crystal; symmetry; case; method; remark; result
dissociation of adsorbed CH₃CH(CH₃)OH into adsorbed CH₃CH(CH₂)OH and H on Ru(0001); -; -; harmonic transition-state theory on r²SCAN+rVV10//rev-vdW-DF2; the same calculation in rev-vdW-DF2 missed its lab check on barriers; "log₁₀ of the forward rate constant k_f (s⁻¹) at 200 °C 7.5; log₁₀ of the forward rate constant k_f (s⁻¹) at 300 °C 8.3; log₁₀ of the forward rate constant k_f (s⁻¹) at 400 °C 8.9; base-10 logarithm of the per-site reverse rate constant in s⁻¹ at 300 °C and unit coverages 5.1; base-10 logarithm of the reactive sticking coefficient at 300 °C 0.0"
amorphous HfO₂ with an initial OH coverage of 6.7 nm⁻², after substitution of 5.0 OH/nm² by Cl; -; removal of one surface atom as HfCl4(g), periodic surface cell, 1.20 nm² in area; r²SCAN+rVV10; "not checked against measurements; a rebuilt layer, which a real surface needn't reach; an upper bound; one patch of a glass that a learned potential made"; removal energy of the most easily removed site found, with surface species providing any ligands 7.39 eV
amorphous In-Zn oxide (In:Zn = 1:3); -; "Zn atom (bonded to 4 O; 2.43 Å from the defect) at an O vacancy (charge +2; the missing O was bonded to 1 In and 3 Zn; nearest metals Zn at 2.1 Å, In at 2.2 Å, Zn at 2.3 Å, Zn at 2.4 Å and In at 3.4 Å)"; DFT (r2SCAN); "not checked against measurements; a learned potential made the glass; includes a lasting rearrangement of the glass; without the cell's charged background, about 0.2 eV higher per unit of positive charge; with the core hole its sign may differ"; "initial-state Zn 1s core-level binding energy shift relative to the Zn average in the defect-free film 0.29 eV; initial-state contribution to the Zn 1s binding energy shift, referenced to the same atom with no defect present 0.42 eV"
amorphous InGaZnO4 (cooled at 270 K/ps); -; "Ga atom (bonded to 4 O; 3.34 Å from the defect) at an O vacancy (charge +2; the missing O was bonded to 1 In, 1 Ga and 2 Zn; nearest metals In at 2.4 Å, Zn at 2.4 Å, Ga at 2.6 Å, Zn at 3.0 Å and Zn at 3.2 Å)"; DFT (r2SCAN); "not checked against measurements; a learned potential made the glass; without the cell's charged background, about 0.2 eV higher per unit of positive charge; with the core hole its sign may differ"; "initial-state Ga 1s core-level binding energy shift relative to the Ga average in the defect-free film -0.08 eV; initial-state contribution to the Ga 1s binding energy shift, referenced to the same atom with no defect present 0.12 eV"
chlorine-terminated germanium (100)-(2×1) with one chlorine atom at each end of every dimer; -; "band of the Ge-Cl stretch of Cl bonded to Ge (mixed with the motion of the slab's own bonds; 8 modes per cell), computational cell 1.3 nm² in area"; DFT (PBEsol); not checked against measurements; out-of-plane IR intensity per cell 57 km/mol
clean Si(001)-(2×1) surface with one Sb substituted just below the reaction site; -; reaction SiH4(g) → SiH3* + H* (dissociative adsorption) at the two atoms of one dimer (bare Si and bare Si), slab model with a 2.36 nm² lateral cell; transition-state theory on rev-vdW-DF2//r²SCAN+rVV10; "r2SCAN+rVV10 missed its lab check on barriers; a barrierless path may exist; its electronic state is in doubt"; log k (base 10, s⁻¹) referenced to the adsorbed state, T = 800 °C 10.2
amorphous In-Ga oxide (In:Ga = 1:1); -; "In atom (bonded to 6 O; 2.70 Å from the defect) at interstitial H (charge -1; as a hydroxyl; nearest metals Ga at 2.4 Å, Ga at 2.5 Å, In at 2.7 Å, In at 2.7 Å and Ga at 2.7 Å)"; DFT (r2SCAN); "such values missed their lab check, which had only other elements; a learned potential made the glass; metals trap two of the electrons, and in HSE06 such forms are almost never as stable as charge +1; includes a lasting rearrangement of the glass"; "quadrupole coupling constant C_Q of ¹¹⁵In -364 MHz; η_Q 0.49"
a-SiO₂ terminated by OH at an areal density of 4.1 nm⁻²; -; "band of the O-H stretch of hydrogen-bonded OH bonded to Si (the higher in wavenumber of 2 such; one mode per cell) at the reacting site before the step O-H* + O-SiH3* → (O)2SiH2* + H2 (earlier: SiH3(NiPr2) binds at O-H and loses NiPr2 as HNiPr2), computational cell 1.5 nm² in area"; DFT (PBEsol); one small patch, and a learned potential made the glass; mean bond distance of the stretching bonds 0.985 angstrom
rutile TiO₂ with 2 Sc_Ti and 1 V_O per 8-f.u. cell; -; most stable of the arrangements considered, (001) epilayer, 0% equibiaxial strain, symmetry Imm2; HSE06 on r²SCAN+rVV10 geometries; not checked against measurements; computed band-gap energy 3.93 eV
cobalt; P6₃/mmc; random distribution of interstitial hydrogen, 12.0 defects per 100 lattice sites, initialized ferromagnetically; DFT (PBEsol); -; "typical nearest-neighbor distance d(H–H) 2.49 angstrom; typical nearest-neighbor distance from H to Co 1.76 angstrom; typical nearest-neighbor distance d(Co–Co) 2.41 angstrom"
In-Ga-Zn oxide (amorphous, 2:1:1 metal atomic ratio); -; "O atom (bonded to 4 In; 3.27 Å from the defect) at an O vacancy holding one H (charge -1; as H on metal; the missing O was bonded to 1 In, 1 Ga and 1 Zn; nearest metals Zn at 1.9 Å, In at 2.2 Å, Ga at 2.4 Å, Ga at 3.0 Å and Ga at 3.4 Å)"; HSE06 on r²SCAN geometries; "such values missed their lab check; a learned potential made the glass; metals trap two of the electrons, and in HSE06 such forms are almost never as stable as charge +1; includes a lasting rearrangement of the glass"; oxygen-17 quadrupolar coupling C_Q -1.64 MHz
a-Ta₂O₅ with an OH site density of 4.7 sites/nm²; -; reaction O-H* + Hf(NEtMe)4 → O-Hf(NEtMe)3* + HNEtMe (Hf(NEtMe)4 = tetrakis(ethylmethylamido)hafnium), 1.27 nm² surface unit cell, gas-phase pressure of 10 Pa; transition-state theory on r²SCAN+rVV10; "this method missed its lab check on sticking probabilities; an upper limit; crowded by its periodic images; no saddle was found; one patch of a glass that a learned potential made; the slab has a lower form"; "log10 of the net turnover frequency in s⁻¹ at 150 °C, neglecting competing reactions 4.1; log10 of the net turnover frequency in s⁻¹ at 250 °C, neglecting competing reactions 4.1; log10 of the net turnover frequency in s⁻¹ at 350 °C, neglecting competing reactions 4.0; log10 of the net turnover frequency in s⁻¹ at 450 °C, neglecting competing reactions 4.0"
N substituting for one Ni atom at a depth of 3.3 Å in Ni/Si-terminated NiSi(010); -; b < a < c setting, N relaxes off-site; rev-vdW-DF2; this method missed its lab check on pure metals; "formation energy of substitutional N on the Ni site relative to NH₃(g) − 3/2 H₂(g) and ferromagnetic Ni(s) 2.43 eV; energy of the impurity at this site relative to the same kind of site 5.0 Å deep (negative means more stable here) -0.27 eV"
dissociation of adsorbed CH₃N(C)CH₃ into adsorbed CH₃N(C)CH₂ and H on Cu(111); -; -; optB88-vdW//rev-vdW-DF2; the same calculation in rev-vdW-DF2 missed its lab check; reaction barrier measured from the adsorbed reactant 1.67 eV
the Σ5 (210)[001] symmetric tilt grain boundary in fcc Au; -; -; DFT (r2SCAN); -; closest Au-Au approach 2.73 angstrom
clean Rh(111); -; reacted CH2 (split into CH (on Rh) and H (on Rh)), adsorption density 1.01 nm⁻²; r²SCAN on r²SCAN+rVV10 geometries; other products may be lower; work function (WF) of the surface with the adsorbed species 5.01 eV
otherwise H-covered Si(001)-2×1, with its top three layers of Ge; -; reaction Cl* + H* → HCl(g) (recombinative desorption) at the two atoms of one dimer (Ge-Cl and Ge-H), slab model with a 2.36 nm² lateral cell; r²SCAN+rVV10; this method missed its lab check on barriers; "activation barrier 1.81 eV; backward barrier from the adsorbed products 0.02 eV; ΔE‡_overall, largest rise from any state to a subsequent one, desorption step included 2.10 eV"
amorphous Ga2O3; -; O atom (bonded to 3 Ga at 1.84 to 2.26 Å), defect-free, quenched sample 4; LAK on r²SCAN geometries; "such values missed their lab check; a learned potential made the glass; the sign means little, as η is near 1"; oxygen-17 quadrupolar coupling C_Q -4.31 MHz
amorphous SiO₂ (densified) containing one interstitial Zn atom; -; charge state 0, averaged over the lowest-energy site in each cell; DFT (r2SCAN); the glass is a bond-switching model; "QTAIM charge of Zn 0.47 e; total magnetization 0 μB"
isolated neutral B–Sc atom pair; -; lowest electronic state obtained, classical binary collision, repulsive part of the potential only, energy in the centre-of-mass frame; scalar-relativistic CCSD(T); not checked against measurements; "momentum-transport cross section for collisions at 100 eV 1.89 Å²; momentum-transport cross section for collisions at 300 eV 1.03 Å²; momentum-transport cross section for collisions at 1000 eV 0.415 Å²; momentum-transport cross section for collisions at 3000 eV 0.159 Å²"
H_i defect in amorphous In-Ga-Zn oxide, cation ratio In:Ga:Zn = 1:1:4; -; 156-atom model no. 3, E_F = E_CBM, chemical potential from ½H₂; HISS; "a learned potential made the glass; not checked against measurements"; "formation energy E^f[X^q] of the lowest-energy site, q = +1 -0.61 eV; E_form at the most stable site (q = -1, hydride only for q = -1) 0.23 eV; E_form at the most stable site (OH beside 2 trapped e⁻, q = -1) 0.24 eV"
gaseous B(OH)2; -; name: dihydroxoboron; ωB97M-V//ωB97X-D3(BJ); -; "B 2s component of the MO emptied upon vertical ionization 38 %; B 2p component of the MO emptied upon vertical ionization 30 %; O 2p component of the MO emptied upon vertical ionization 22 %; hole-orbital weight outside the occupied free-atom shells (vertical ionization) 10 %; r.m.s. radius of the orbital that loses an electron on vertical ionisation 1.4 angstrom"
(CH₃)₃CNH₂/Mo(110); -; -; RPBE//rev-vdW-DF2; the same calculation in rev-vdW-DF2 missed its lab check; "adsorption energy (negative values indicate binding) -0.36 eV; reaction energy to form it from the gases CH₄, NH₃ and H₂ 2.97 eV"
Al₃O₃N glass; -; reaction Al-O + H2O → Al-OH + H-O of one molecule with one Al-O bond, one site chosen for a low TS energy: bond length 1.74 Å, Al under attack bound to 3 O and 1 N, departing O bound to 3 Al at 117° and 126° from the bond; PBE0-D3(BJ) on r²SCAN+rVV10 geometries; "a learned potential made the glass; the attacked bond doesn't fully break"; "computed gamma-point energy gap of the simulation cell at the TS geometry 5.72 eV; computed zone-centre energy gap of the cell at the product geometry 5.68 eV"